Simulation summary

Calculations on gaseous Mo(CO)4(OH2) (name: aquatetracarbonylmolybdenum) with binary-encounter-Bethe (BEB) theory on G0W0 levels//ωB97X-D3(BJ) (remark: not checked against measurements) yield a total electron-impact ionization cross section Q_ion(8 eV) of 0.187 Å², a total electron-impact ionization cross section Q_ion(10 eV) of 1.34 Å², a total electron-impact ionization cross section Q_ion(12 eV) of 2.40 Å², a total electron-impact ionization cross section Q_ion(15 eV) of 3.93 Å², a total electron-impact ionization cross section Q_ion(20 eV) of 8.06 Å² and a total electron-impact ionization cross section Q_ion(30 eV) of 14.4 Å².
Calculations on gaseous Ni(dmap) (name: (1-dimethylamino-2-propoxo)nickel) with binary-encounter-Bethe (BEB) theory on G0W0 levels//ωB97X-D3(BJ) (remark: not checked against measurements) yield a total electron-impact ionization cross section Q_ion(8 eV) of 0.197 Å², a total electron-impact ionization cross section Q_ion(10 eV) of 0.933 Å², a total electron-impact ionization cross section Q_ion(12 eV) of 1.86 Å², a total electron-impact ionization cross section Q_ion(15 eV) of 4.01 Å², a total electron-impact ionization cross section Q_ion(20 eV) of 8.64 Å² and a total electron-impact ionization cross section Q_ion(30 eV) of 15.6 Å².
With binary-encounter-Bethe (BEB) theory on G0W0 levels//ωB97X-D3(BJ), we obtain for gaseous Mo(NH2) (name: amidomolybdenum) (remark: not checked against measurements; a structure keeps a stray imaginary mode) a total electron-impact ionization cross section Q_ion(8 eV) of 0.243 Å², a total electron-impact ionization cross section Q_ion(10 eV) of 1.30 Å², a total electron-impact ionization cross section Q_ion(12 eV) of 2.51 Å², a total electron-impact ionization cross section Q_ion(15 eV) of 4.16 Å², a total electron-impact ionization cross section Q_ion(20 eV) of 6.33 Å² and a total electron-impact ionization cross section Q_ion(30 eV) of 8.74 Å².
Calculations on gaseous TiF3(NH3) (name: amminetrifluorotitanium) with binary-encounter-Bethe (BEB) theory on G0W0 levels//ωB97X-D3(BJ) (remark: not checked against measurements) yield a total electron-impact ionization cross section Q_ion(8 eV) of 0.00829 Å², a total electron-impact ionization cross section Q_ion(10 eV) of 0.0995 Å², a total electron-impact ionization cross section Q_ion(12 eV) of 0.187 Å², a total electron-impact ionization cross section Q_ion(15 eV) of 0.567 Å², a total electron-impact ionization cross section Q_ion(20 eV) of 2.39 Å² and a total electron-impact ionization cross section Q_ion(30 eV) of 5.43 Å².
With binary-encounter-Bethe (BEB) theory on G0W0 levels//ωB97X-D3(BJ), we obtain for gaseous InMe2(NC4H8) (name: dimethyl(pyrrolidino)indium) (remark: not checked against measurements) a total electron-impact ionization cross section Q_ion(8 eV) of 0.0635 Å², a total electron-impact ionization cross section Q_ion(10 eV) of 0.558 Å², a total electron-impact ionization cross section Q_ion(12 eV) of 1.55 Å², a total electron-impact ionization cross section Q_ion(15 eV) of 4.33 Å², a total electron-impact ionization cross section Q_ion(20 eV) of 9.83 Å² and a total electron-impact ionization cross section Q_ion(30 eV) of 17.7 Å².
Calculations on gaseous Sb(NMe2)3 (name: tris(dimethylamido)antimony) with binary-encounter-Bethe (BEB) theory on Hartree-Fock orbitals with an ωB97M-V threshold (remark: not checked against measurements) yield a total electron-impact ionization cross section Q_ion(8 eV) of 0.0805 Å².
With binary-encounter-Bethe (BEB) theory on G0W0 levels//ωB97X-D3(BJ), we obtain for gaseous OsCl (name: osmium monochloride) (remark: not checked against measurements) a total electron-impact ionization cross section Q_ion(8 eV) of 0.0260 Å², a total electron-impact ionization cross section Q_ion(10 eV) of 0.598 Å², a total electron-impact ionization cross section Q_ion(12 eV) of 1.60 Å², a total electron-impact ionization cross section Q_ion(15 eV) of 3.44 Å², a total electron-impact ionization cross section Q_ion(20 eV) of 6.04 Å² and a total electron-impact ionization cross section Q_ion(30 eV) of 9.00 Å².
With binary-encounter-Bethe (BEB) theory on Hartree-Fock orbitals with an ωB97M-V threshold, we obtain for gaseous MgCp(tBu) (name: (tert-butyl)(cyclopentadienyl)magnesium) (remark: not checked against measurements) a total electron-impact ionization cross section Q_ion(8 eV) of 0.0602 Å², a total electron-impact ionization cross section Q_ion(10 eV) of 0.977 Å², a total electron-impact ionization cross section Q_ion(12 eV) of 2.24 Å², a total electron-impact ionization cross section Q_ion(15 eV) of 4.58 Å², a total electron-impact ionization cross section Q_ion(20 eV) of 9.89 Å² and a total electron-impact ionization cross section Q_ion(30 eV) of 17.6 Å².
With binary-encounter-Bethe (BEB) theory on G0W0 levels//ωB97X-D3(BJ), we obtain for gaseous Ru(PhEt)(chd) (name: (1,3-cyclohexadiene)(ethylbenzene)ruthenium) (remark: not checked against measurements) a total electron-impact ionization cross section Q_ion(8 eV) of 0.625 Å², a total electron-impact ionization cross section Q_ion(10 eV) of 2.58 Å², a total electron-impact ionization cross section Q_ion(12 eV) of 5.09 Å², a total electron-impact ionization cross section Q_ion(15 eV) of 10.4 Å², a total electron-impact ionization cross section Q_ion(20 eV) of 20.0 Å² and a total electron-impact ionization cross section Q_ion(30 eV) of 33.3 Å².
Calculations on gaseous Cu(nacnac)(NH3) (name: ammine(N,N'-dimethyl-2,4-pentanediiminato)copper) with binary-encounter-Bethe (BEB) theory on G0W0 levels//ωB97X-D3(BJ) (remark: not checked against measurements) yield a total electron-impact ionization cross section Q_ion(8 eV) of 0.850 Å², a total electron-impact ionization cross section Q_ion(10 eV) of 2.09 Å², a total electron-impact ionization cross section Q_ion(12 eV) of 3.66 Å², a total electron-impact ionization cross section Q_ion(15 eV) of 6.98 Å², a total electron-impact ionization cross section Q_ion(20 eV) of 13.7 Å² and a total electron-impact ionization cross section Q_ion(30 eV) of 23.5 Å².
With binary-encounter-Bethe (BEB) theory on Hartree-Fock orbitals with an ωB97M-V threshold, we obtain for gaseous Cu(acac)(PH3) (name: (acetylacetonato)(phosphine)copper) (remark: not checked against measurements; its ionization threshold is unsure) a total electron-impact ionization cross section Q_ion(8 eV) of 0.0242 Å².
Calculations on gaseous Ir(C5Me5)(cod) (name: (1,5-cyclooctadiene)(pentamethylcyclopentadienyl)iridium) with binary-encounter-Bethe (BEB) theory on G0W0 levels//ωB97X-D3(BJ) (remark: not checked against measurements) yield a total electron-impact ionization cross section Q_ion(8 eV) of 0.596 Å², a total electron-impact ionization cross section Q_ion(10 eV) of 2.80 Å², a total electron-impact ionization cross section Q_ion(12 eV) of 5.80 Å², a total electron-impact ionization cross section Q_ion(15 eV) of 12.5 Å², a total electron-impact ionization cross section Q_ion(20 eV) of 25.4 Å² and a total electron-impact ionization cross section Q_ion(30 eV) of 43.2 Å².